DFT results

DD-RSH-CAM run on B1 magnesium monoxide, Mg-site Sn (Sn_Mg) (remark: the host's gap may be too wide) finished: transition level ε(2+/0) measured from the VBM = 6.06 eV, transition level ε(2+/0) measured down from the CBM = 2.47 eV
HSE06-D3(BJ) on r²SCAN+rVV10 geometries run on free-standing h-BN monolayer with one N vacancy and one Se atom on its surface, the relaxed defect's two sides differ, and one is called the upper (remark: r2SCAN+rVV10 missed the one such barrier measured; partly strain, at r2SCAN+rVV10's lattice constant) finished: saddle-point energy for passage through the sheet relative to the isolated atom = -1.77 eV, energy relative to an adatom on the pristine sheet (at the transition state for passing through) = -1.29 eV
ωB97X-D3(BJ) run on intermediate of the gas-phase oxidative addition Ru(C2H5)Cp(CO) + H2 → RuH2(C2H5)Cp(CO), on the singlet surface, new bonds made with the old ones still present finished: length of the hydrogen–hydrogen bond that breaks during the reaction = 0.98 Å, H–H Mayer bond order (breaking bond) = 0.45, r_Ru–H (bond formed during the reaction) = 1.65 Å
rev-vdW-DF2 run on hydroxylated α-Al2O3(0001) with a bridging OH density of 15.3 nm⁻², band of the bend of OH bonded to two Al (the 2nd highest in wavenumber of 3 such; 2 modes per cell) at the reacting site after the step O-H* + SiMe3(NMe2) → O-SiMe3* + HNMe2, 1.4 nm² per periodic cell (remark: such values missed their lab check in r2SCAN+rVV10; the product may have lower forms; less sure, as it couples to atoms that were held) finished: harmonic band position averaged over modes with intensities as weights = 813 1/cm
HSE06//r²SCAN+rVV10 run on surface obtained from the bare (111) face of bixbyite-structured In2O3 by exchanging 5.1 O per nm² for 2 F apiece, 1.78 nm² slab cell (remark: a rebuilt layer, which a real surface needn't reach) finished: energy of the highest occupied electronic state in the slab's upper half, with the vacuum level at zero = -8.42 eV, conduction band minimum of the slab's upper half relative to vacuum = -5.43 eV
r²SCAN+rVV10//rev-vdW-DF2 run on W17O47 (P2/m) (remark: not checked against measurements; its phonons are doubtful; open d shells are described poorly without a U) finished: G_f at 200 °C vs. solid W and O2 gas at 1 bar (harmonic) = -1.989 eV/atom, G_f at 300 °C vs. solid W and O2 gas at 1 bar (harmonic) = -1.923 eV/atom, G_f at 400 °C vs. solid W and O2 gas at 1 bar (harmonic) = -1.857 eV/atom
PBEsol on HSE06 geometries run on β-gallium sesquioxide (C2/m), Ga vacancy (V_Ga), charge -1, spin 1, on the Ga site with 4 O at a mean 1.84 Å, about C2h symmetry, nucleus: Ga with 6 O at 1.93 to 2.10 Å, 3.47 Å from the atom with the most spin, mean of 2 alike (remark: the isotropic part lacks core polarization) finished: A_iso(⁶⁹Ga) = -2.84 MHz, Ga-69 dipolar hyperfine constant A_dip (A∥ = A_iso + 2A_dip) = 0.17 MHz
ωB97M-V//PBE0-D3(BJ) in PySCF run on the gas-phase reaction SiMe3Cl + NH3 → SiMe2Cl(NH2) + CH4 finished: reaction enthalpy change, ΔH_rxn (298 K) = -63.3 kJ/mol
LAK on r²SCAN geometries run on low-density a-InGaZnO4 model with ρ = 4.75 g·cm⁻³, O atom (bonded to 2 In and 1 Ga; 3.99 Å from the defect) at an O vacancy holding one H (charge +1; as H on metal; the missing O was bonded to 1 Ga and 2 Zn; nearest metals Ga at 1.8 Å, Zn at 2.1 Å, Zn at 2.8 Å, In at 3.1 Å and Ga at 3.7 Å) (remark: such values missed their lab check; a learned potential made the glass) finished: ¹⁷O QCC (C_Q) = 3.87 MHz
rev-vdW-DF2 run on reaction Mo(CH2CHCH2)Cp(CO)2* + O* → Mo(cyclo[CCHCHCHCH])(CH2CHCH2)(CO)2* + OH* on Mo(110) finished: TS C···H distance (bond cleavage) = 1.48 Å, length of the forming H-O bond in the transition state = 1.20 Å, TS imaginary mode frequency with a frozen slab (absolute value) = 1275 1/cm, q_ads(TS), net Bader charge = -3.77 e, ZPE difference between transition state and initial state = -0.15 eV
r²SCAN + a Boltzmann size-effect model run on ZrNi2Al5 (I4/mmm), (100) single crystal, transport along [010], fully diffuse surface scattering (p = 0) (remark: not checked against measurements; its bulk resistivity comes from a calculation that missed its lab check) finished: thin-film resistivity at 295 K and 5 nm thickness = 23.9 micro-ohm cm, thin-film resistivity at 295 K and 10 nm thickness = 17.5 micro-ohm cm, thin-film resistivity at 295 K and 20 nm thickness = 14.1 micro-ohm cm
RPBE//rev-vdW-DF2 run on elementary step SiClF3* + * → SiClF2* + F* on NiSi2(111) with Si termination (remark: not checked against measurements) finished: Δ_rE for separately adsorbed species = -0.49 eV
r2SCAN meta-GGA run on CoSi2 (Fm-3m), fluorite-type structure, in tension along [110], other stresses relaxed finished: Cauchy stress at 1% tensile strain = 2.23 GPa, Cauchy stress at 2.5% tensile strain = 5.88 GPa, Cauchy stress at 5% tensile strain = 12.1 GPa, Cauchy stress at 7.5% tensile strain = 17.9 GPa, Cauchy stress at 10% tensile strain = 23.0 GPa, Cauchy stress at 12.5% tensile strain = 27.0 GPa
r²SCAN+rVV10//rev-vdW-DF2 run on SiClF* → SiF* + Cl* on Si/Ti-terminated Ti5Si3(0001) (remark: not checked against measurements; run without spin, with rev-vdW-DF2's change with spin added; the program warned about an electronic state) finished: Δ_rE for separately adsorbed species = -0.94 eV
RPBE//rev-vdW-DF2 run on formation of CNH* and an adsorbed hydrogen atom from CHNH* on silicon-terminated C49-type TiSi2(021) (Miller indices for a < c < b) (remark: not checked against measurements) finished: Δ_rE for separately adsorbed species = 0.47 eV
ωB97M-V//r²SCAN+rVV10 run on atomic F on the H-terminated Si(111) surface, with every outermost Si atom capped by one H, coverage of 0.87 nm⁻² (remark: not checked against measurements; a bond of the surface opens) finished: ΔE_ads (negative means binding) = -3.17 eV, adsorption energy with respect to 1/2 F2(g) = -2.35 eV